Computed values

At the r2SCAN+SOC level, substitutional cadmium on the indium site (Cd_In) in Zr₅InPb₃ in P6₃/mcm, No. 193 (1 in 4) shows a D(E) averaged from about 0.4 eV below to about 0.4 eV above EF of 0.665 states/eV per atom. According to DFT-HSE06, substitutional silicon on the germanium site (Si_Ge) in Co₂AlGe in P4/mmm, No. 123 (1 in 8) has a D(E) averaged from about 0.4 eV below to about 0.4 eV above EF of 0.234 states/eV per atom. According to DFT-HSE06, TiNb₅ in C2/m, No. 12 has a D(E) averaged from about 0.4 eV below to about 0.4 eV above EF of 1.139 states/eV per atom. According to r2SCAN+SOC, substitutional cadmium on the iridium site (Cd_Ir) in L12 NbIr₃ (1 in 24) has a D(E) averaged from about 0.4 eV below to about 0.4 eV above EF of 0.425 states/eV per atom. At the DFT-r2SCAN level, ZrNbNi₂Ge₄ in P4mm, No. 99 shows a D(E) averaged from about 0.4 eV below to about 0.4 eV above EF of 0.447 states/eV per atom, a spin polarisation in the vicinity of the Fermi level of -15.65 % and a max. atomic spin moment ms of 0.497 μB. According to DFT (LDA), YCo₄Sn₂Ge₄ in I4̄2m, No. 121 has a D(E) averaged from about 0.4 eV below to about 0.4 eV above EF of 0.514 states/eV per atom. According to GAM, Mg₄Au₆InHg in P2/m, No. 10 has a D(E) averaged from about 0.4 eV below to about 0.4 eV above EF of 0.269 states/eV per atom. According to DFT-r2SCAN, Zn substituting for Fe in Mo2FeB2 in P4/mbm (1 in 6) has a D(E) averaged from about 0.4 eV below to about 0.4 eV above EF of 0.450 states/eV per atom, a spin polarisation in the vicinity of the Fermi level of 8.80 %, a total spin moment per cell of 13.39 μB and a max. atomic spin moment ms of 2.524 μB. At the DFT-HSE06 level, substitutional boron on the carbon site (B_C) in Ti₄InSiC₂ in P6̄m2, No. 187 (1 in 8) shows a D(E) averaged from about 0.4 eV below to about 0.4 eV above EF of 0.290 states/eV per atom. According to optB88-vdW, Sc₂Pd₂Ag in P4/mbm, No. 127 has a D(E) averaged from about 0.4 eV below to about 0.4 eV above EF of 0.719 states/eV per atom. At the DFT-PBEsol level, substitutional platinum on the indium site (Pt_In) in AgInSe₂ in R3̄m, No. 166 (1 in 7) shows a D(E) averaged from about 0.4 eV below to about 0.4 eV above EF of 0.209 states/eV per atom. According to DFT-PBEsol, MnRh₂Ga₄ in P4/mmm, No. 123 has a D(E) averaged from about 0.4 eV below to about 0.4 eV above EF of 0.512 states/eV per atom and a max. atomic spin moment ms of 2.090 μB. According to DFT-PBEsol, a neutral vacancy on the gallium sublattice (V_Ga) in Fe₄Ir₂GaGe in P4̄m2, No. 115 (32-atom cell) has a D(E) averaged from about 0.4 eV below to about 0.4 eV above EF of 0.697 states/eV per atom, a spin polarisation in the vicinity of the Fermi level of -21.21 %, a total spin moment per cell of 40.23 μB and a max. atomic spin moment ms of 2.846 μB. At the DFT-HSE06 level, substitutional lead on the gallium site (Pb_Ga) in Au₃Ag₃Ga in P6₃/m, No. 176 (1 in 4) shows a D(E) averaged from about 0.4 eV below to about 0.4 eV above EF of 0.243 states/eV per atom. At the DFT (LDA) level, Ti₁₂RuSi₂₃ in P2, No. 3 shows a D(E) averaged from about 0.4 eV below to about 0.4 eV above EF of 0.438 states/eV per atom. At the r2SCAN+D3(BJ) level, YRhPtSi₂ in I4̄m2, No. 119 shows a D(E) averaged from about 0.4 eV below to about 0.4 eV above EF of 0.475 states/eV per atom.